DFT results

At the r²SCAN+U level, CoBiAgF6 (space group No. 163) shows a stiffness coefficient c11 of 101 GPa, a stiffness coefficient c12 of 75.4 GPa, a stiffness coefficient c13 of 37.4 GPa, a stiffness coefficient c33 of 33.4 GPa, a stiffness coefficient c44 of 11.4 GPa and a stiffness coefficient c15 of 2.4 GPa. According to r²SCAN, YLa (space group No. 166) has a stiffness coefficient c11 of 66.6 GPa, a stiffness coefficient c12 of 19.1 GPa, a stiffness coefficient c13 of 11.8 GPa, a stiffness coefficient c33 of 65.0 GPa, a stiffness coefficient c44 of 21.3 GPa and a stiffness coefficient c14 of -11.4 GPa. At the r²SCAN level, Pd6WMg (space group No. 123) shows a stiffness coefficient c11 of 270 GPa, a stiffness coefficient c12 of 144 GPa, a stiffness coefficient c13 of 138 GPa, a stiffness coefficient c33 of 251 GPa, a stiffness coefficient c44 of 104 GPa and a stiffness coefficient c66 of 115 GPa. According to r²SCAN, GaPd6La2 (space group No. 164) has a stiffness coefficient c11 of 187 GPa, a stiffness coefficient c12 of 84.2 GPa, a stiffness coefficient c13 of 88.1 GPa, a stiffness coefficient c33 of 156 GPa, a stiffness coefficient c44 of 28.2 GPa and a stiffness coefficient c14 of 10.0 GPa. According to r²SCAN, Ga3InCu4Y2 (space group No. 115) has a stiffness coefficient c11 of 158 GPa, a stiffness coefficient c12 of 57.1 GPa, a stiffness coefficient c13 of 81.4 GPa, a stiffness coefficient c33 of 147 GPa, a stiffness coefficient c44 of 41.5 GPa and a stiffness coefficient c66 of 40.3 GPa. At the r²SCAN level, Zr3Se (space group No. 82) shows a stiffness coefficient c16 of -0.4 GPa. According to r²SCAN, CuZnP4O12 (space group C2/c) has a stiffness coefficient c11 of 76.6 GPa, a stiffness coefficient c12 of 45.5 GPa, a stiffness coefficient c13 of 42.7 GPa, a stiffness coefficient c22 of 163 GPa, a stiffness coefficient c23 of 60.5 GPa and a stiffness coefficient c33 of 104 GPa. At the r²SCAN level, CeLi2S3 (space group No. 15) shows a stiffness coefficient c44 of 26.2 GPa, a stiffness coefficient c55 of 20.1 GPa, a stiffness coefficient c66 of 24.1 GPa, a stiffness coefficient c15 of 3.6 GPa, a stiffness coefficient c25 of -0.3 GPa and a stiffness coefficient c35 of 0.7 GPa. At the r²SCAN level, Na4OBr2 (space group No. 139) shows a stiffness coefficient c11 of 58.8 GPa, a stiffness coefficient c12 of 12.1 GPa, a stiffness coefficient c13 of 14.8 GPa, a stiffness coefficient c33 of 55.1 GPa, a stiffness coefficient c44 of 13.2 GPa and a stiffness coefficient c66 of 17.2 GPa. According to r²SCAN+U, NaCo(SO4)F·2H2O (space group No. 11) has a stiffness coefficient c11 of 79.2 GPa, a stiffness coefficient c12 of 34.5 GPa, a stiffness coefficient c13 of 31.3 GPa, a stiffness coefficient c22 of 94.7 GPa, a stiffness coefficient c23 of 32.6 GPa and a stiffness coefficient c33 of 77.2 GPa. According to r²SCAN, Zn3Pt2La (space group No. 191) has a stiffness coefficient c11 of 172 GPa, a stiffness coefficient c12 of 79.4 GPa, a stiffness coefficient c13 of 102 GPa, a stiffness coefficient c33 of 212 GPa and a stiffness coefficient c44 of 45.6 GPa. According to r²SCAN, CoY2Si2 (space group No. 12) has a stiffness coefficient c11 of 165 GPa, a stiffness coefficient c12 of 70.2 GPa, a stiffness coefficient c13 of 46.7 GPa, a stiffness coefficient c22 of 198 GPa, a stiffness coefficient c23 of 49.3 GPa and a stiffness coefficient c33 of 199 GPa.